With HISS, we obtain for Mg2CoPtSb2 in P-4m2 (remark: doubtful) an energy of mixing from MgCoSb and MgPtSb in the F-43m structure of -10.55 meV/atom.